Calculated properties

Gd2 O2 Se3 V2 (P3m1), neutral vanadium vacancy (Vac_{V}), vanadium-rich environment | DFT-r2SCAN | formation energy E_f: 1.79 eV
Pt3InSn5 (C2/c) | DFT-r2SCAN | average volume per atom: 22.4 A^3/atom
Pd6 Sb1 Si1(1 1 0) surface (Pmc2₁) | DFT-r2SCAN | surface energy: 1.17 J/m²
Ir3Pt5P3 (R3m) | DFT-r2SCAN | calculated density: 16.20 g/cm³ | ΔE vs. competing phases: 90 meV per atom | E_coh: 5.77 eV atom⁻¹ | N(EF): 0.35 per eV per atom
zinc pyroarsenate (Zn₂As₂O₇) (Fdd2), neutral O vacancy (V_{O}) | DFT-r2SCAN | change in total cell magnetization due to one vacancy: 0.00 μ_B
Nb6 O21 Sr7 (R-3), neutral O vacancy (V_{O}) | DFT-r2SCAN | change in total cell magnetization due to one vacancy: 0.00 μ_B
Nb1 O6 Ta1 Zn1 (Pbcn) | DFT-r2SCAN | G: 57 GPa | Young modulus: 154 GPa
calcium telluride (CaTe) (P6₃/mmc) | r²SCAN+rVV10 | electron DOS mass: 0.88 m_0 | density of states effective mass of holes mdh: 0.46 m_0 | minimum interband spacing to the next-higher band over near-edge electron states: 0.36 eV | effective electron mass mn* in the direction of lowest mass: 0.29 m_0 | electron effective mass in the heaviest direction: 0.78 m_0 | abs(Ec↑ − Ec↓): 0.00 eV
Co2Si3Te3 (R-3) | DFT-HSE06 | theoretical minimum direct energy gap: 1.39 eV
NiIn (Cmcm) | DFT-r2SCAN | average volume per atom: 15.8 A^3/atom
ordered Ge₀.₅Si₀.₅O₂ (C222₁) | DFT-HSE06 | theoretical minimum direct energy gap: 6.43 eV
cadmium hydroxyfluoride (Cd(OH)F) (P2₁2₁2₁) | r²SCAN+rVV10 | average volume per atom: 11.3 A^3/atom
N5 Si4 (C2/m) | DFT-PBEsol | theoretical band gap: 2.57 eV
Fr2Li11Bi3Te2 (R3m) | r²SCAN+D4 | calculated density: 4.65 g/cm³ | ΔE vs. competing phases: 69 meV per atom | N(EF): 0.03 per eV per atom
Cs1 Sc1 Se1 Te1 (P-3m1), elements: metals | r²SCAN+rVV10 | lowest antisite pair formation energy: 3.71 eV
Mg1 Mo1 N4 Zr2 (I-4m2) | DFT-PBEsol | net spin moment: 0.00 μB per atom